Calculated properties

[DFT-r2SCAN] GaNbOCl5 (space group P-1): D_calc = 2.51 g/cm^3, energy above the lowest-energy combination of other phases = 37 meV atom⁻¹, crystal binding energy relative to isolated atoms = 3.99 eV per atom
[r²SCAN+rVV10] HgScI5 (space group I-4): D_calc = 5.59 g/cm^3, energy above the lowest-energy combination of other phases = 79 meV atom⁻¹, crystal binding energy relative to isolated atoms = 2.63 eV per atom
[DFT-r2SCAN] CaSnP2Se6 (space group P21): D_calc = 4.45 g/cm^3, energy above the lowest-energy combination of other phases = 12 meV atom⁻¹, crystal binding energy relative to isolated atoms = 3.39 eV per atom
[DFT-r2SCAN] delafossite copper aluminum dioxide (space group R-3m): D_calc = 5.14 g/cm^3, energy above the lowest-energy combination of other phases = -30 meV atom⁻¹, crystal binding energy relative to isolated atoms = 5.58 eV per atom [experiment: density 5.104 g/cm³ (rhombohedral, X-ray)]
[DFT-r2SCAN] BeB2S4 (space group P4_2/m): D_calc = 1.57 g/cm^3, energy above the lowest-energy combination of other phases = 137 meV atom⁻¹, crystal binding energy relative to isolated atoms = 4.56 eV per atom
[r²SCAN+rVV10] Th2NbN3 (space group Immm): D_calc = 10.72 g/cm^3, crystal binding energy relative to isolated atoms = 7.27 eV per atom, D(EF) = 0.381 per eV per atom
[DFT-PBEsol] Ir3ZnIn2 (space group P-3m1): D_calc = 15.54 g/cm^3, D(EF) = 0.206 per eV per atom
[r²SCAN+rVV10] Rb2BrF3 (space group C2/m): D_calc = 3.75 g/cm^3, energy above the lowest-energy combination of other phases = 20 meV atom⁻¹, crystal binding energy relative to isolated atoms = 3.19 eV per atom
[DFT-r2SCAN] Sn2Nb2O7 (space group I4_1): D_calc = 5.81 g/cm^3, energy above the lowest-energy combination of other phases = 114 meV atom⁻¹, crystal binding energy relative to isolated atoms = 5.83 eV per atom
[DFT-r2SCAN] BaRhIrP2 (space group I-4m2): D_calc = 8.26 g/cm^3, energy above the lowest-energy combination of other phases = 5 meV atom⁻¹, crystal binding energy relative to isolated atoms = 5.32 eV per atom, D(EF) = 0.49 per eV per atom
[r²SCAN+rVV10] Rb3BiO4 (space group Pmn2_1): D_calc = 4.82 g/cm^3, crystal binding energy relative to isolated atoms = 3.46 eV per atom
[DFT-r2SCAN] Tb2Ir3In (space group R-3m): D_calc = 14.63 g/cm^3, energy above the lowest-energy combination of other phases = 127 meV atom⁻¹, D(EF) = 0.60 per eV per atom
[DFT-PBEsol] ZnAl (space group P4/nmm): D_calc = 5.06 g/cm^3, D(EF) = 0.29 per eV per atom
[DFT-r2SCAN] ZnSnSb2 (space group I-42d): D_calc = 5.63 g/cm^3 [experiment: density 5.752 g/cm³ (chalcopyrite, X-ray)]
[DFT-r2SCAN] LaBiWO6 (space group Pc): D_calc = 8.26 g/cm^3, energy above the lowest-energy combination of other phases = 32 meV atom⁻¹, crystal binding energy relative to isolated atoms = 6.00 eV per atom
[DFT-r2SCAN] MAX-phase V2GaC: D_calc = 6.47 g/cm^3, energy above the lowest-energy combination of other phases = -59 meV atom⁻¹, crystal binding energy relative to isolated atoms = 5.54 eV per atom, D(EF) = 0.58 per eV per atom [experiment: density 6.39 g/cm³ (theoretical density from lattice parameters)]
[r²SCAN+rVV10] Cs2TlBiCl6 (space group R-3): D_calc = 4.20 g/cm^3, energy above the lowest-energy combination of other phases = 18 meV atom⁻¹, crystal binding energy relative to isolated atoms = 3.16 eV per atom
[rev-vdW-DF2] NaSbI4 (space group C2/m): D_calc = 4.64 g/cm^3, energy above the lowest-energy combination of other phases = 22 meV atom⁻¹
[DFT-r2SCAN] silicon diphosphide (SiP2) (space group P-3m1): D_calc = 3.30 g/cm^3, energy above the lowest-energy combination of other phases = 320 meV atom⁻¹, crystal binding energy relative to isolated atoms = 3.65 eV per atom, D(EF) = 0.39 per eV per atom
[DFT-PBEsol] ThCr2Si2-type YIr2Si2: D_calc = 10.89 g/cm^3, D(EF) = 0.39 per eV per atom
[DFT-r2SCAN] LaBeGe (space group P-6m2): D_calc = 5.84 g/cm^3, D(EF) = 0.369 per eV per atom
[r²SCAN+D4] bismuth(III) chloride (BiCl3) (space group R32): D_calc = 4.51 g/cm^3, energy above the lowest-energy combination of other phases = 8 meV atom⁻¹ [experiment: BiCl3 (phase not stated): density 4.75 g/cm³ (298 K)]
[DFT-PBEsol] TcRuAl2 (space group P4/mmm): D_calc = 7.73 g/cm^3, D(EF) = 0.41 per eV per atom
[DFT-r2SCAN] KPtZn (space group P4/nmm): D_calc = 6.81 g/cm^3, energy above the lowest-energy combination of other phases = 138 meV atom⁻¹, crystal binding energy relative to isolated atoms = 2.95 eV per atom, D(EF) = 0.24 per eV per atom